DFT (r2SCAN) run on Pr21Fe8C12Bi7 [Fm-3m] finished: Re(ε) at 633 nm = 6.3, imaginary permittivity ε″ at 633 nm = 12
r²SCAN+rVV10 shifted to the HSE06 gap run on C6H4Cl3N [P2_1] finished: n(0) = 1.85, optical dielectric constant = 3.41, refractive index at 589 nm = 1.90, Δn (long-wavelength limit) = 0.314, birefringence Δn at 589 nm = 0.355, constringence = 21
DFT (r2SCAN) run on Fe2As3 [R-3c] finished: magnetic moment = 0.00 μB/atom
DFT (r2SCAN) run on CaCuPdF6 [P4_2nm] finished: basal-plane hole effective mass = 3.9 m₀
DFT (r2SCAN) run on Ba6SrCa5 [Cmmm] finished: minimum Ba–Ca interatomic distance = 4.12 Å, minimum Ba–Sr interatomic distance = 4.19 Å
DFT (r2SCAN) run on Y3ScCu4 [P4/mmm] finished: stiffness matrix element C11 = 129 GPa, stiffness matrix element C12 = 52.2 GPa, stiffness matrix element C13 = 53.6 GPa, stiffness matrix element C33 = 133 GPa, stiffness matrix element C44 = 37.3 GPa, stiffness matrix element C66 = 41.8 GPa
r²SCAN+rVV10 run on MnTiSe4 [P2/m] finished: formation energy = -0.97 eV per atom
DFT (r2SCAN) run on Rb2GdInO4 [P-3m1] finished: highest spin moment in any atom-centred sphere = 6.85 μ_B
r²SCAN+rVV10 run on K4SnS4 [P4_2/nmc] finished: S-site Vzz = 14.2 ×10²¹ V/m², EFG asymmetry (S) = 0.15, abs(CQ) for S = 23.9 MHz, position of the highest-frequency peak in the sulfur NQR spectrum = 12.0 MHz
DFT (r2SCAN) run on Pd3Bi2Te2 [C2/m] finished: mean atomic volume = 24.1 Å³ per atom
DFT (r2SCAN) run on BaPdTlPb [Cmc2_1] finished: N(EF) = 0.46 per eV per atom
DFT (r2SCAN) run on SrAu2Al2 [P4/nmm] finished: bulk modulus B = 82 GPa